| compound | system | theory | remark | result |
|---|---|---|---|---|
| a-TiO2 (4.1 OH/nm²) | HfCl4 adsorbed on a full inhibitor layer of pyridine (bound by pyridine + H* → C5H6N*; 1.4 per nm²), 1.46 nm² of surface per supercell | transition-state theory on rev-vdW-DF2//r²SCAN+rVV10 | not checked against measurements; one patch of a glass that a learned potential made; the reference layer relaxed to a lower form; with estimated vibrations | Arrhenius activation energy of molecular desorption (250 °C) 1.31 eV; log10 of the rate constant of molecular desorption in s⁻¹ (150 °C) 2.2; log10 of the rate constant of molecular desorption in s⁻¹ (250 °C) 5.2; log10 of the rate constant of molecular desorption in s⁻¹ (350 °C) 7.2 |
| 2H-WS2 | Ga_W | HSE | a lower state may be missing; not checked against measurements | zero phonon line (electron capture at charge 0) 1.14 eV; relaxation energy (electron capture at charge 0) 0.07 eV; emission peak if radiative (electron capture at charge 0) 1.07 eV; emission width at 300 K (electron capture at charge 0) 0.14 eV |
| low-density a-InGaZnO4 (ρ = 5.24 g/cm³) | O atom (of a hydroxyl; neighbours Zn at 2.03 Å (which has 4 O), Zn at 2.11 Å (4 O), Zn at 2.12 Å (4 O); H at 0.971 Å; 0.97 Å from the defect) at interstitial H (charge +1; as a hydroxyl; nearest metals Zn at 2.5 Å, Zn at 2.6 Å, Zn at 2.6 Å, In at 2.7 Å and In at 3.2 Å) | r²SCAN with a full core hole | such values missed their lab check; a learned potential made the glass; includes a lasting rearrangement of the glass | shift of the onset of the O K-edge absorption (relative to the same atom without the defect) 1.75 eV; shift of the centroid of the O K-edge absorption (relative to the same atom without the defect) 0.79 eV |
| FeSi-type RuSi | C_Si, Δμi = 0 for all elements, relative to the elemental phases | HSE | an unsure finite-size correction; not checked against measurements | formation energy with Fermi level in mid gap 4.40 eV; most stable charge with Fermi level in mid gap 0.00 e; formation energy with Fermi level at valence band top (charge 0) 4.40 eV |